PBE0 gives the Y_{Hf}-N_{O} complex in monoclinic HfO2 (remark: the host may rearrange around N_O–Y_Hf(+2); the host may rearrange around N_O(+3)) an Eb (N_{O}^{3+} + Y_{Hf}^{1-} → (N_{O}-Y_{Hf})^{2+}, positive = bound) of 1.02 eV.